When Ba6SnSiO10 in I-42m is calculated with PBEsol, the calculated band gap E_g is 1.76 eV.
We ran RPBE+D3 on InBi in Pmmn ((001) in-plane biaxial strain of -1%) (remark: doubtful: it includes the strain energy of another functional's geometry) and found that its strain energy per atom is 9.582 meV per atom.
When Cs2MnW3O12 in R-3m is calculated with PBE+U, the E_f is -2.23 eV per atom.
When Sc2InN3 in Immm is calculated with PBE, the volume is 12.0 Å³/atom.
When ordered In0.25Al0.75P0.25As0.75 in Pm is calculated with PET-OMat-S (machine-learned potential), the volume is 24.2 Å³/atom.
We ran PBE+D3(BJ) on WReS4 in P-6m2 (at 2 GPa) and found that its density of states N(E) averaged over approximately E_F ± 0.2 eV is 0.535 states/eV per atom.
When a nanosheet of GeSe (constrained to the GeS lattice) is calculated with r2SCAN, the ionization potential is 4.80 eV.
When ordered In0.5Ga0.5P in P3m1 is calculated with PBEsol, the lowest Γ-point phonon frequency excluding acoustic modes (imaginary reported as negative) is 59.69 cm-1.
We ran LDA on a sheet of InSe and found that its ionization potential is 6.17 eV.
We ran PBE on Si2GeO6 in C222 (at 10 GPa) and found that its average electron effective mass is 0.56 m₀.
We ran r²SCAN0 on ZrSi2N4 in I-42d and found that its calculated band gap E_g is 5.08 eV.
We ran rVV10 on YNbO4 in P-4m2 (at a pressure of 6 GPa) (remark: doubtful) and found that its average electron effective mass is 0.62 m₀.